DFT results

r2SCAN predicts that MgGeB2O6 (space group C2/c) has a density of states effective mass for electrons of 0.55 mₑ, an effective density of states in the conduction band at 300 K of 1e+19 cm⁻³, an E_CB2 − E_CB1 of 1.40 eV, an effective mass of a hole (m*h) of 2.7 mₑ, a valence band DOS mass of 3.1 mₑ and an effective density of states at the valence band edge at 300 K of 1.3e+20 cm⁻³.

r2SCAN+U predicts that CaNi2O3(O2) (space group Pmmn) has a density of states effective mass for electrons of 2.2 mₑ, an effective density of states in the conduction band at 300 K of 8.2e+19 cm⁻³, an energy distance to the next-lowest conduction band with the same spin orientation of 0.00 eV, an effective mass of a hole (m*h) of 1.8 mₑ, a valence band DOS mass of 4.2 mₑ and an effective density of states at the valence band edge at 300 K of 2.1e+20 cm⁻³.

r2SCAN+rVV10 gives C8H8Cl2CoN2S2 (space group C2/c) a density of states effective mass for electrons of 4.9 mₑ, an effective density of states in the conduction band at 300 K of 2.8e+20 cm⁻³, an energy distance to the next-lowest conduction band with the same spin orientation of 0.00 eV, an absolute energy difference between the majority- and minority-spin conduction band edges of 0.43 eV, an effective mass of a hole (m*h) of 3.0 mₑ and a valence band DOS mass of 4.3 mₑ.

r2SCAN+rVV10 gives Pr2H2Br3Cl (space group P3m1) a density of states effective mass for electrons of 5.3 mₑ, an effective density of states in the conduction band at 300 K of 3.1e+20 cm⁻³, an E_CB2 − E_CB1 of 0.00 eV, an effective mass of a hole (m*h) of 1.7 mₑ, a valence band DOS mass of 1.7 mₑ and an effective density of states at the valence band edge at 300 K of 5.4e+19 cm⁻³.

r2SCAN+rVV10 predicts that CsTlGa2Br8 (space group R-3) has a density of states effective mass for electrons of 0.54 mₑ, an effective density of states in the conduction band at 300 K of 1e+19 cm⁻³, an E_CB2 − E_CB1 of 0.60 eV, an effective mass of a hole (m*h) of 2.4 mₑ, a valence band DOS mass of 6.8 mₑ and an effective density of states at the valence band edge at 300 K of 4.5e+20 cm⁻³.

r2SCAN predicts that RbNa2AgF8 (space group P-1) has a density of states effective mass for electrons of 12 mₑ, an effective density of states in the conduction band at 300 K of 1.1e+21 cm⁻³, an energy distance to the next-lowest conduction band with the same spin orientation of 0.24 eV, a valence band DOS mass of 20 mₑ, an effective density of states at the valence band edge at 300 K of 2.3e+21 cm⁻³ and a valence-band separation Ev1 − Ev2 within the VBM spin channel of 0.82 eV.

r2SCAN+rVV10 gives K3Pm3ZrS8 (space group R-3m) a density of states effective mass for electrons of 0.74 mₑ, an effective density of states in the conduction band at 300 K of 1.6e+19 cm⁻³, an E_CB2 − E_CB1 of 0.25 eV, an effective mass of a hole (m*h) of 0.92 mₑ, a valence band DOS mass of 2.0 mₑ and an effective density of states at the valence band edge at 300 K of 7.1e+19 cm⁻³.

r2SCAN predicts that CsCa(NO2)3 (space group R3) has a density of states effective mass for electrons of 10 mₑ, an effective density of states in the conduction band at 300 K of 8.3e+20 cm⁻³, an E_CB2 − E_CB1 of 0.02 eV, an effective mass of a hole (m*h) of 8.0 mₑ, a valence band DOS mass of 12 mₑ and an effective density of states at the valence band edge at 300 K of 1.1e+21 cm⁻³.

r2SCAN+U gives KPb2CeBr8 (space group P2/m) a density of states effective mass for electrons of 12 mₑ, an effective density of states in the conduction band at 300 K of 9.8e+20 cm⁻³, an energy distance to the next-lowest conduction band with the same spin orientation of 0.00 eV, an absolute energy difference between the majority- and minority-spin conduction band edges of 0.64 eV, a valence band DOS mass of 19 mₑ and an effective density of states at the valence band edge at 300 K of 2.1e+21 cm⁻³.

r2SCAN gives Cu2HfSeS2 (space group C2/m) a density of states effective mass for electrons of 0.93 mₑ, an effective density of states in the conduction band at 300 K of 2.2e+19 cm⁻³, an E_CB2 − E_CB1 of 0.61 eV, an effective mass of a hole (m*h) of 1.4 mₑ, a valence band DOS mass of 3.5 mₑ and an effective density of states at the valence band edge at 300 K of 1.7e+20 cm⁻³.

r2SCAN+rVV10 predicts that NaMgSbCl6 (space group P-31c) has a density of states effective mass for electrons of 2.0 mₑ, an effective density of states in the conduction band at 300 K of 7.2e+19 cm⁻³, an E_CB2 − E_CB1 of 0.00 eV, an effective mass of a hole (m*h) of 7.5 mₑ, a valence band DOS mass of 17 mₑ and an effective density of states at the valence band edge at 300 K of 1.8e+21 cm⁻³.

r2SCAN+U gives Rb2U3NbO12 (space group C2/m) a density of states effective mass for electrons of 21 mₑ, an effective density of states in the conduction band at 300 K of 2.5e+21 cm⁻³, an energy distance to the next-lowest conduction band with the same spin orientation of 0.00 eV, a valence band DOS mass of 21 mₑ, an effective density of states at the valence band edge at 300 K of 2.4e+21 cm⁻³ and a valence-band separation Ev1 − Ev2 within the VBM spin channel of 0.98 eV.